| formula | method | remark | result |
|---|---|---|---|
| interstitial H in amorphous In-Sb-O with an In/Sb atomic ratio of 5/1 | DD-PBE0 | a learned potential made the glass; not checked against measurements; only 4 of 12 sites gave a value; a larger cell would probably lower r2SCAN's barrier at most sites | standard deviation over sites of the lowest single-hop barrier (charge -1, from H on metal to a hydroxyl) 0.12 eV |
| interstitial H in amorphous In-W-O with an In/W atomic ratio of 5/1 | HISS | a learned potential made the glass; not checked against measurements | standard deviation over sites of the lowest single-hop barrier (charge +1, the proton moves to another O) 0.40 eV |
| one H substituting for O in amorphous In-W-Zn oxide (In:W:Zn = 3:1:2) | HSE06 hybrid DFT | a learned potential made the glass; not checked against measurements | standard deviation over sites of the lowest single-hop barrier (charge +1, from H on metal to a hydroxyl) 0.22 eV; standard deviation over sites of the lowest single-hop barrier (charge +1, H moves among the metals) 0.39 eV |
| O vacancy with one H inside, in amorphous InGaSnZnO of composition In:Ga:Sn:Zn = 2:1:1:2 | HISS | a learned potential made the glass; not checked against measurements | standard deviation over sites of the lowest single-hop barrier (charge +1, H moves among the metals) 0.59 eV |
| H at an O vacancy site in amorphous In Ge oxide with In and Ge in the atomic ratio 5:1 | HSE06 hybrid DFT | a learned potential made the glass; not checked against measurements; in r2SCAN it would probably ionise first at some sites | standard deviation over sites of the lowest single-hop barrier (charge +1, H moves among the metals) 0.64 eV; standard deviation over sites of the lowest single-hop barrier (charge +1, from H on metal to a hydroxyl) 0.35 eV |